DFT results

hybrid DFT (HSE06) run on interstitial H near the interface between nitrided SiO2 and the polar faces of 4H-SiC, 1.0 Å into the 4H-SiC from interface 1, the Si face, (0001), of 4H-SiC against nitrided SiO2, bonded to 1 C + 1 Si at charge +1, bonded to 2 Si at charge -1 (remark: one site in one model; its depth differs with its charge; this method missed its lab check; includes rebonding) finished: ΔQ (+1/-1) = 4.6 amu^½ Å
transition-state theory on ωB97M-V//r2SCAN+rVV10 run on a-Si3N4 with an areal density of 4.3 per nm² for NH2 and 4.3 per nm² for NH, reaction N-H* + SiMe2Cl2 → N-SiMe2Cl* + HCl (SiMe2Cl2 = dichlorodimethylsilane), surface cell area 1.16 nm², p = 10 Pa (remark: r2SCAN+rVV10 missed its lab check on sticking probabilities; its edge-sharing tetrahedra may be unusually reactive; one patch of a glass that a learned potential made; other bonds change too; the adsorbed by-product has given its proton to another atom; the slab has a lower form) finished: log10 of the site-normalised net rate (s⁻¹) at 150 °C, parallel reactions not considered = -1.4, log10 of the site-normalised net rate (s⁻¹) at 250 °C, parallel reactions not considered = -1.3, log10 of the site-normalised net rate (s⁻¹) at 350 °C, parallel reactions not considered = -1.2, log10 of the site-normalised net rate (s⁻¹) at 450 °C, parallel reactions not considered = -1.1
DFT (r2SCAN) run on non-crystalline InGaZnO4 formed by cooling at 3 kelvin per picosecond, O atom (bonded to 1 In, 1 Ga and 2 Zn at 1.86 to 2.51 Å), defect-free, melt-quenched sample 2 (remark: such values missed their lab check; a learned potential made the glass) finished: ¹⁷O QCC (C_Q) = -1.98 MHz, EFG asymmetry parameter η = 0.83
ωB97M-V/SMD//B3LYP-D4 with no outer waters run on aqueous [Ru(C3H5NO2S)(H2O)3]⁺, octahedral, doublet, ligand bound by 1 amine N, 1 carboxyl O and 1 thiol S; ligand, in any protonation state: L-cysteinate finished: IAO partial charge of Ru = 1.05 e, intrinsic atomic orbital charge on the L-cysteinate ligand = -0.57 e, ⟨q_IAO⟩ of the H₂O ligands = 0.17 e, maximum hydrogen IAO charge = 0.443 e, unpaired spin population on the Ru atom = 0.79
r2SCAN+rVV10 run on clean (111) surface of copper, reaction Hf(NO3)4 → HfN4O12* (with its ring open) at a full inhibitor layer of acetic acid (bound by AcOH → C2H3O2* + ½ H2; 6.7 per nm²), less one molecule per cell,, simulation cell cross-section 1.48 nm² (remark: not checked against measurements; the inhibitors move aside, over an unknown barrier; the top may be a constrained point on the way into the layer) finished: ETS relative to the separated reactants = -0.78 eV, transition-state energy relative to the adsorbed state = 0.09 eV
LAK + Landauer transport run on fcc Cu(111) / C54 TiSi2(001) junction, bottom → top, 13:4 surface cells, max. strain 2.4%, θ = 15° between close-packed rows of successive crystals, axes a < b < c (remark: the same calculation in r2SCAN missed its lab check on sharp joins of pure metals; an idealized interface) finished: Sharvin-corrected specific resistance = 1.88 fΩ m², mean probability of electron backscattering into the lower Cu for incidence from that side = 72.2 %, mean electron reflection probability for incidence from the upper TiSi2 = 43.9 %, Landauer G/A = 0.3089 ×10¹⁵ S/m²
r2SCAN+rVV10 run on a free-standing (101) film of 12 cation layers cut from polar orthorhombic (Pca21) ZrO2, polar axis c, with 1 × (OH⁻ added on the positive face and H⁺ added on the negative face) per 37 Å² cell (remark: not checked against measurements) finished: mean d(M–O_2c) at the P⁺ surface = 2.03 angstrom, average q_Bader of O bound to 2 cations (P+ face) = -1.28 e, mean d(M–O_3c) at the P⁺ surface = 2.18 angstrom, average q_Bader of O bound to 3 cations (P+ face) = -1.33 e, average cation–OH bond length for 2-fold coordinated OH on the positive polar surface = 2.23 angstrom, ⟨q_Bader⟩ for OH coordinated by 2 cations on the positive polar face = -0.71 e
rev-vdW-DF2//r2SCAN+rVV10 run on Cr2O3(01-12) at zero adsorbate coverage, reaction Cr* + TiCl4(g) → [1 Ti in Cr's place, with 1 Cl adsorbed]* + CrCl3(g) at a top Cr atom (originally bonded to 5 O), 1.32 nm^2 surface supercell (remark: not checked against measurements) finished: energy change of the conversion reaction = -0.03 eV
LC-ωPBE-D3(BJ)/SMD//B3LYP-D4 with no outer waters and a literature proton hydration energy run on aqueous half-reaction [MoO2F3(OH)]²⁻ + e⁻ ⇌ [MoO2F3(OH)]³⁻ (remark: the same calculation in ωB97M-V/SMD missed its lab check; the method's mean absolute error on like measurements is 0.44 V) finished: E°_red (vs. SHE) = -1.20 V
scalar-relativistic r2SCAN run on an isolated pair of neutral As and Rb atoms, lowest electronic state found, classical scattering by the repulsive part of the potential, As striking Rb at rest, by laboratory energy (remark: not checked against measurements) finished: nuclear stopping power per unit atomic number density at 188 eV = 422 eV Å², nuclear stopping power per unit atomic number density at 563 eV = 760 eV Å², nuclear stopping power per unit atomic number density at 1877 eV = 1350 eV Å², nuclear stopping power per unit atomic number density at 5630 eV = 2130 eV Å²
r2SCAN+rVV10//rev-vdW-DF2 run on cleavage of hydrogen from surface-bound PH2, with PH and H both staying adsorbed, on Mo3Si(110) terminated by silicon (remark: the same calculation in rev-vdW-DF2 missed its lab check) finished: forward activation barrier from the adsorbed reactant = 0.22 eV
DFT (r2SCAN) run on wurtzite zinc oxide (P63mc), substitutional As on the O site, minimum-energy configuration at every charge state (remark: not checked against measurements) finished: (0/-1) acceptor level above the valence band = 1.17 eV, pressure dependence of the (0/-1) level above EV, d(ET − EV)/dP = -3 meV/GPa, linear pressure coefficient of E_CBM − ε(0/-1) = 14 meV/GPa [observed: ZnO (P63mc): defect level above the valence band = 115 meV (for As, As-related acceptor, shallower of two, photoluminescence)]
PBE0-D3(BJ) on r2SCAN+rVV10 geometries run on amorphous SiBCN with 8% H (modelled as Si28B24N54C8H10), reaction Si-N + H2O → Si-OH + H-N of one molecule with one Si-N bond, at one 1.84 Å bond picked for a low transition state, with the attacked Si bonded to 4 N, and the leaving N to 3 Si at angles of 108° and 129° to the bond (remark: not checked against measurements; the glass is a bond-switching model; this glass's gap and easiest reactions may be those of defects) finished: energy of the molecular precursor state relative to the gas-phase molecule plus the empty glass = -0.83 eV
harmonic transition-state theory on rev-vdW-DF2 run on reaction AlH(Cp)* → Al(Cp)* + H* on Al-terminated θ-CuAl2(001) (remark: this method missed its lab check on barriers) finished: log10 kf(200 °C) in s⁻¹ = 9.9, log10 kf(300 °C) in s⁻¹ = 10.4, log10 kf(400 °C) in s⁻¹ = 10.8, log10(k_rev/s⁻¹) at 300 °C, per site at unit coverages = 12.0
B2GP-PLYP-D3(BJ)//ωB97X-D3(BJ) run on gaseous SnMe3(SMe), name: (methanethiolato)trimethyltin (remark: not checked against measurements) finished: vertical ionization energy = 8.32 eV, adiabatic ionization energy = 8.00 eV
RPBE on r2SCAN geometries run on RuAl (Pm-3m), Pt on Ru's site at the antiphase boundary on (110), with a shift of 1/2[1-11], after sliding sideways from the ideal structure (remark: not checked against measurements) finished: segregation energy at the site closest to the fault plane (negative = bound) = 0.500 eV, segregation energy at the lowest-energy site near the fault (negative = bound) = -0.017 eV